Simulation summary

According to LAK on r²SCAN geometries, an O atom (neighbours Zn at 2.03 Å (which has 4 O), Zn at 2.05 Å (4 O), In at 2.16 Å (5 O), In at 2.26 Å (5 O); 2.39 Å from the defect) at interstitial H (charge 0; as H on metal; nearest metals Zn at 1.7 Å, Zn at 1.8 Å, In at 3.0 Å, Zn at 3.1 Å and Ga at 3.5 Å) in a-InGaZnO₄ at a low density of 5.24 g/cm³ (remark: a learned potential made the glass; the structure isn't a minimum in HSE06; this form is never the stable one in HSE06) has a s contribution to the local spin moment in the PAW sphere of 0.005 electrons and an atomic p spin population (PAW sphere) of 0.127 electrons.